gaseous IrOI, name: iodooxoiridium by ωB97M-V without VV10//ωB97X-D3(BJ) (remark: not checked against measurements; a ground state's spin is unsure; spin-contaminated) => static isotropic electronic polarizability α_iso 11.8 Å3
gaseous GeMe3(Me-amd), name: (N,N'-dimethylacetamidinato)trimethylgermane by ωB97M-V without VV10//ωB97X-D3(BJ) (remark: not checked against measurements) => static isotropic electronic polarizability α_iso 20.1 Å3